Calculated properties

We ran PET-MAD-S 1.6+D3(BJ) (machine-learned potential) on copper(I) chloride in Pm-3m and found that its energy relative to the I41/amd phase is 380.9 meV per atom.